Computed values

Calculations on a S atom occupying an O lattice site neighboring a La atom occupying a Hf lattice site in monoclinic HfO<sub>2</sub> (charge 0, spin 1/2, on the O site with 3 Hf at a mean 2.08 Å, about C1 symmetry, nucleus: O with 3 Hf at 2.09 to 2.23 Å and 1 La at 2.42 Å, 3.01 Å from the atom with the most spin) with DD-PBE0 on HSE06 geometries (remark: this charge is never the stable one) yield an isotropic ¹⁷O hyperfine coupling a of -6.61 MHz, an axial ¹⁷O hyperfine coupling b (A∥ = a + 2b) of -3.78 MHz, a quadrupole coupling eQVzz/h of ¹⁷O of 0.86 MHz and a net spin on the atom (in its Voronoi cell) of 0.026 electrons.

With HSE06, we obtain for a Co atom occupying a Hf lattice site in hafnon (HfSiO<sub>4</sub>) (charge -3, spin 1, about C2v symmetry, nucleus: O with 1 Si at 1.60 Å, 1 Hf at 2.00 Å and 1 Co at 2.25 Å, 2.25 Å from the atom with the most spin, mean of 2 alike) an isotropic ¹⁷O hyperfine coupling a of -10.0 MHz, an axial ¹⁷O hyperfine coupling b (A∥ = a + 2b) of -2.10 MHz, a quadrupole coupling eQVzz/h of ¹⁷O of -3.61 MHz, a field-gradient asymmetry η of 0.11, a net spin on the atom (in its Voronoi cell) of 0.011 electrons and a net s spin on the atom (in its PAW sphere) of 0.002 electrons.

Calculations on a Zn atom occupying a Ga lattice site neighboring a Cl atom occupying an O lattice site in monoclinic Ga<sub>2</sub>O<sub>3</sub> (charge +1, spin 1/2, on the Ga site with 4 O at a mean 1.84 Å and the O site with 3 Ga at a mean 1.91 Å, about C1 symmetry, nucleus: O with 3 Ga at 1.88 to 2.08 Å, 2.34 Å from the atom with the most spin) with PBEsol on HSE06 geometries yield an isotropic ¹⁷O hyperfine coupling a of -35.8 MHz, an axial ¹⁷O hyperfine coupling b (A∥ = a + 2b) of -47.7 MHz, a quadrupole coupling eQVzz/h of ¹⁷O of -0.45 MHz and a net spin on the atom (in its Voronoi cell) of 0.302 electrons.

With HSE06, we obtain for a Ga atom occupying an Al lattice site neighboring a C atom occupying an O lattice site in α-Al<sub>2</sub>O<sub>3</sub> in #167 (charge +3, spin 1/2, about C1 symmetry, nucleus: O with 1 C at 1.40 Å and 3 Al at 1.90 to 2.21 Å, 1.4 Å from the atom with the most spin) an isotropic ¹⁷O hyperfine coupling a of -9.44 MHz, an axial ¹⁷O hyperfine coupling b (A∥ = a + 2b) of -15.5 MHz, a quadrupole coupling eQVzz/h of ¹⁷O of -7.89 MHz, a field-gradient asymmetry η of 0.50, a net spin on the atom (in its Voronoi cell) of 0.081 electrons and a net s spin on the atom (in its PAW sphere) of 0.001 electrons.

With HSE06, we obtain for a Ti atom occupying a Mg lattice site neighboring a Na atom occupying a Mg lattice site in MgO (charge -1, spin 1, about C2v symmetry, nucleus: O with 5 Mg at 2.03 to 2.10 Å and 1 Ti at 2.20 Å, 2.2 Å from the atom with the most spin, mean of 2 alike) an isotropic ¹⁷O hyperfine coupling a of 1.23 MHz, an axial ¹⁷O hyperfine coupling b (A∥ = a + 2b) of 1.71 MHz, a quadrupole coupling eQVzz/h of ¹⁷O of -0.24 MHz, a field-gradient asymmetry η of 0.09, a net spin on the atom (in its Voronoi cell) of 0.056 electrons and a net p spin on the atom (in its PAW sphere) of 0.015 electrons.

With DD-PBE0 on HSE06 geometries, we obtain for a Rh atom occupying a Zr lattice site in monoclinic ZrO<sub>2</sub> in #14 (charge +1, spin 1, about C1 symmetry, nucleus: O with 1 Rh at 2.03 Å and 3 Zr at 2.19 to 2.32 Å, 2.03 Å from the atom with the most spin) an isotropic ¹⁷O hyperfine coupling a of 0.02 MHz, an axial ¹⁷O hyperfine coupling b (A∥ = a + 2b) of 2.79 MHz, a quadrupole coupling eQVzz/h of ¹⁷O of -4.21 MHz and a net spin on the atom (in its Voronoi cell) of 0.046 electrons.

Calculations on an Al atom occupying a Hf lattice site neighboring an Al atom occupying a Hf lattice site in HfZrO<sub>4</sub> in #7 (polar orthorhombic phase, Hf and Zr in alternate (001) planes, charge -1, spin 1/2, about C1 symmetry, nucleus: O with 1 Al at 1.86 Å, 1 Zr at 2.17 Å and 1 Hf at 2.26 Å, 2.86 Å from the atom with the most spin) with r2SCAN on HSE06 geometries (remark: this charge is never the stable one; in a test radical the isotropic part was over 25% off the all-electron value) yield an isotropic ¹⁷O hyperfine coupling a of -8.42 MHz and an axial ¹⁷O hyperfine coupling b (A∥ = a + 2b) of -6.94 MHz.

With PBEsol on HSE06 geometries, we obtain for a N atom occupying an O lattice site neighboring a Hf atom occupying a Si lattice site in α-quartz SiO<sub>2</sub> in #154 (charge +2, spin 1/2, about C1 symmetry, nucleus: O with 2 Si at 1.58 to 1.64 Å, 2.76 Å from the atom with the most spin) an isotropic ¹⁷O hyperfine coupling a of -3.47 MHz, an axial ¹⁷O hyperfine coupling b (A∥ = a + 2b) of -5.04 MHz, a quadrupole coupling eQVzz/h of ¹⁷O of -5.07 MHz and a net spin on the atom (in its Voronoi cell) of 0.028 electrons.

With DD-PBE0 on HSE06 geometries, we obtain for an Y vacancy defect neighboring a N atom occupying an O lattice site in cubic Y<sub>2</sub>O<sub>3</sub> in #206 (charge 0, spin 1, on the Y site with 6 O at a mean 2.28 Å, about C1 symmetry, nucleus: O with 3 Y at 2.13 to 2.24 Å, 3.56 Å from the atom with the most spin) an isotropic ¹⁷O hyperfine coupling a of -0.74 MHz, an axial ¹⁷O hyperfine coupling b (A∥ = a + 2b) of -0.57 MHz, a quadrupole coupling eQVzz/h of ¹⁷O of -0.79 MHz and a net spin on the atom (in its Voronoi cell) of 0.006 electrons.

Calculations on a Ru atom occupying a Ti lattice site in tetragonal SrTiO<sub>3</sub> in #140 (charge +2, spin 1, about C1 symmetry, nucleus: O with 1 Ru at 1.88 Å, 1 Ti at 2.12 Å and 2 Sr at 2.70 to 2.73 Å, 1.88 Å from the atom with the most spin) with HSE06 (remark: some of the distortion may be the host's own) yield an isotropic ¹⁷O hyperfine coupling a of -3.54 MHz, an axial ¹⁷O hyperfine coupling b (A∥ = a + 2b) of -9.29 MHz, a quadrupole coupling eQVzz/h of ¹⁷O of -3.21 MHz, a field-gradient asymmetry η of 0.84, a net spin on the atom (in its Voronoi cell) of 0.090 electrons and a net s spin on the atom (in its PAW sphere) of 0.001 electrons.

Calculations on a Mg atom occupying an In lattice site neighboring a Mg atom occupying an In lattice site in bixbyite In<sub>2</sub>O<sub>3</sub> in #206 (charge -1, spin 1/2, on the In site with 6 O at a mean 2.18 Å and the In site with 6 O at a mean 2.19 Å, about C1 symmetry, nucleus: O with 3 In at 2.14 to 2.20 Å and 1 Mg at 2.18 Å, 2.8 Å from the atom with the most spin) with DD-PBE0 on HSE06 geometries (remark: this charge is never the stable one) yield an isotropic ¹⁷O hyperfine coupling a of -4.30 MHz, an axial ¹⁷O hyperfine coupling b (A∥ = a + 2b) of -7.16 MHz, a quadrupole coupling eQVzz/h of ¹⁷O of 3.75 MHz and a net spin on the atom (in its Voronoi cell) of 0.039 electrons.